First-principles data

When an In atom (bonded to 5 O; 2.74 Å from the defect) at interstitial H (charge -1; as a hydroxyl; nearest metals Zn at 2.4 Å, Zn at 2.6 Å, Ga at 2.7 Å, In at 2.7 Å and In at 3.0 Å) in non-crystalline In–Ga–Zn oxide with [In]:[Ga]:[Zn] = 3:2:1 is calculated with DFT-r2SCAN (remark: not checked against measurements; a learned potential made the glass; metals trap two of the electrons, and in HSE06 such forms are almost never as stable as charge +1; includes a lasting rearrangement of the glass; without the cell's charged background, about 0.2 eV higher per unit of positive charge; with the core hole its sign may differ), the initial-state chemical shift of the In 1s binding energy from its mean in the defect-free film is 0.01 eV and the In 1s binding energy shift in the initial-state approximation, relative to the same atom without the defect is -0.27 eV.
We ran DFT-r2SCAN on an In atom (bonded to 4 O; to 5 O without the defect; 2.31 Å from the defect) at an O vacancy (charge +2; the missing O was bonded to 3 In and 1 Zn; nearest metals In at 2.3 Å, In at 2.3 Å, In at 2.6 Å, Zn at 2.7 Å and In at 3.3 Å) in amorphous In-Zn-O with In:Zn = 2:1 (remark: not checked against measurements; a learned potential made the glass; includes a lasting rearrangement of the glass; without the cell's charged background, about 0.2 eV higher per unit of positive charge; with the core hole its sign may differ) and found that its initial-state chemical shift of the In 1s binding energy from its mean in the defect-free film is 0.05 eV and its In 1s binding energy shift in the initial-state approximation, relative to the same atom without the defect is 0.41 eV.
When an In atom (bonded to 6 O; 2.58 Å from the defect) at interstitial H (charge -1; as a hydroxyl; nearest metals Ga at 2.4 Å, Ga at 2.5 Å, In at 2.6 Å, Ga at 2.8 Å and In at 3.2 Å) in non-crystalline In–Ga–Zn oxide with [In]:[Ga]:[Zn] = 2:3:1 is calculated with DFT-r2SCAN (remark: not checked against measurements; a learned potential made the glass; the structure isn't a minimum in HSE06; metals trap two of the electrons, and in HSE06 such forms are almost never as stable as charge +1; without the cell's charged background, about 0.2 eV higher per unit of positive charge; with the core hole its sign may differ), the initial-state chemical shift of the In 1s binding energy from its mean in the defect-free film is -0.27 eV and the In 1s binding energy shift in the initial-state approximation, relative to the same atom without the defect is 0.42 eV.
When an In atom (bonded to 6 O; 3.93 Å from the defect) at an O vacancy (charge +2; the missing O was bonded to 2 In and 1 Ga; nearest metals Ga at 2.0 Å, In at 2.2 Å, In at 2.6 Å, In at 3.0 Å and Ga at 3.4 Å) in amorphous In-Ga-O with In:Ga = 2:1 is calculated with DFT-r2SCAN (remark: not checked against measurements; a learned potential made the glass; without the cell's charged background, about 0.2 eV higher per unit of positive charge; with the core hole its sign may differ), the initial-state chemical shift of the In 1s binding energy from its mean in the defect-free film is 0.35 eV and the In 1s binding energy shift in the initial-state approximation, relative to the same atom without the defect is -0.03 eV.
We ran DFT-r2SCAN on an In atom (bonded to 5 O and 1 H; to 6 O without the defect; 1.99 Å from the defect) at an O vacancy holding two H (charge +2; as one H on metal and a hydroxyl; the missing O was bonded to 2 In and 2 Zn; nearest metals In at 2.1 Å, In at 2.2 Å, Zn at 2.6 Å, Zn at 3.1 Å and Zn at 3.2 Å) in non-crystalline In–Ga–Zn oxide with [In]:[Ga]:[Zn] = 2:1:3 (remark: not checked against measurements; a learned potential made the glass; without the cell's charged background, about 0.2 eV higher per unit of positive charge; with the core hole its sign may differ) and found that its initial-state chemical shift of the In 1s binding energy from its mean in the defect-free film is 0.01 eV and its In 1s binding energy shift in the initial-state approximation, relative to the same atom without the defect is 0.37 eV.
When an In atom (neighbours O at 2.08, 2.10, 2.12, 2.14 and 2.35 Å; nearest metal Zn at 3.00 Å; 2.36 Å from the defect) at an O vacancy (charge +2; the missing O was bonded to 2 In and 2 Zn; nearest metals In at 2.4 Å, Zn at 2.5 Å, Zn at 2.7 Å, In at 2.8 Å and Zn at 2.9 Å) in amorphous In-Zn-O with In:Zn = 1:2 is calculated with DFT-r2SCAN (remark: not checked against measurements; a learned potential made the glass; includes a lasting rearrangement of the glass; without the cell's charged background, about 0.2 eV higher per unit of positive charge; with the core hole its sign may differ), the initial-state chemical shift of the In 1s binding energy from its mean in the defect-free film is 0.40 eV and the In 1s binding energy shift in the initial-state approximation, relative to the same atom without the defect is 0.66 eV.
When an In atom (bonded to 6 O; 2.78 Å from the defect) at interstitial H (charge -1; as a hydroxyl; nearest metals Zn at 2.5 Å, Zn at 2.7 Å, In at 2.8 Å, In at 2.8 Å and In at 2.9 Å) in amorphous In-Zn-O with In:Zn = 5:1 is calculated with DFT-r2SCAN (remark: not checked against measurements; a learned potential made the glass; it may ionize in a larger cell; metals trap two of the electrons, and in HSE06 such forms are almost never as stable as charge +1; without the cell's charged background, about 0.2 eV higher per unit of positive charge; with the core hole its sign may differ), the initial-state chemical shift of the In 1s binding energy from its mean in the defect-free film is 0.44 eV and the In 1s binding energy shift in the initial-state approximation, relative to the same atom without the defect is 0.42 eV.
We ran DFT-r2SCAN on an In atom (bonded to 6 O; 3.09 Å from the defect) at interstitial H (charge +1; as a hydroxyl; nearest metals Ga at 2.4 Å, In at 2.6 Å, In at 2.7 Å, In at 2.9 Å and In at 3.1 Å) in amorphous In-Ga-O with In:Ga = 3:1 (remark: not checked against measurements; a learned potential made the glass; without the cell's charged background, about 0.2 eV higher per unit of positive charge; with the core hole its sign may differ) and found that its initial-state chemical shift of the In 1s binding energy from its mean in the defect-free film is -0.18 eV and its In 1s binding energy shift in the initial-state approximation, relative to the same atom without the defect is 0.07 eV.
We ran DFT-r2SCAN on an In atom (bonded to 6 O; 3.54 Å from the defect) (the higher in shift of 2 such) at an O vacancy with one H 2.1 Å away (charge -1; as H on metal; the missing O was bonded to 1 In and 3 Zn; the metals nearest to the vacant site are Zn at 1.6 Å, Zn at 1.9 Å, In at 2.0 Å, Zn at 2.7 Å and Zn at 3.3 Å) in non-crystalline In–Ga–Zn oxide with [In]:[Ga]:[Zn] = 3:1:1 (remark: not checked against measurements; a learned potential made the glass; it may ionize in a larger cell; metals trap two of the electrons, and in HSE06 such forms are almost never as stable as charge +1; without the cell's charged background, about 0.2 eV higher per unit of positive charge; with the core hole its sign may differ) and found that its initial-state chemical shift of the In 1s binding energy from its mean in the defect-free film is 0.08 eV and its In 1s binding energy shift in the initial-state approximation, relative to the same atom without the defect is -0.13 eV.
When an In atom (bonded to 4 O; 3.95 Å from the defect) at an O vacancy holding two H (charge 0; as two H on metals; the missing O was bonded to 3 In; nearest metals In at 1.9 Å, In at 2.1 Å, In at 2.3 Å, In at 3.1 Å and Ga at 3.4 Å) in non-crystalline In–Ga–Zn oxide with [In]:[Ga]:[Zn] = 2:1:1 is calculated with DFT-r2SCAN (remark: not checked against measurements; a learned potential made the glass; with the core hole its sign may differ), the initial-state chemical shift of the In 1s binding energy from its mean in the defect-free film is 0.32 eV and the In 1s binding energy shift in the initial-state approximation, relative to the same atom without the defect is 0.14 eV.
We ran DFT-r2SCAN on an In atom (bonded to 6 O; 3.48 Å from the defect) at an O vacancy holding two H (charge +2; as one H on metal and a hydroxyl; the missing O was bonded to 4 In; nearest metals In at 2.1 Å, In at 2.1 Å, In at 2.4 Å, In at 2.6 Å and In at 3.5 Å) in am-In$_{2}$O$_{3}$ (remark: not checked against measurements; a learned potential made the glass; without the cell's charged background, about 0.2 eV higher per unit of positive charge; with the core hole its sign may differ) and found that its initial-state chemical shift of the In 1s binding energy from its mean in the defect-free film is -0.07 eV and its In 1s binding energy shift in the initial-state approximation, relative to the same atom without the defect is 0.18 eV.
We ran DFT-r2SCAN on an In atom (bonded to 6 O; 3.14 Å from the defect) at an O vacancy (charge +2; the missing O was bonded to 1 In and 2 Ga; nearest metals Ga at 1.8 Å, Ga at 2.3 Å, In at 2.5 Å, In at 3.1 Å and In at 3.4 Å) in amorphous In-Ga-O with In:Ga = 1:1 (remark: not checked against measurements; a learned potential made the glass; without the cell's charged background, about 0.2 eV higher per unit of positive charge; with the core hole its sign may differ) and found that its initial-state chemical shift of the In 1s binding energy from its mean in the defect-free film is -0.14 eV and its In 1s binding energy shift in the initial-state approximation, relative to the same atom without the defect is -0.31 eV.